{"formula": "MnCl₂ (manganous chloride)", "sg": "C2/m, monoclinic", "xc": "rev-vdW-DF2", "computed E_gap [eV]": 1.68}
{"formula": "Br₂Cu₃O₄Sr₂", "sg": "I4/mmm, tetragonal", "case": "uniaxial strain ε = +1% along [001]", "xc": "PBEsol", "remark": "doubtful", "electronic density of states near the Fermi level (within about 0.4 eV) [states/eV per atom]": 0.249}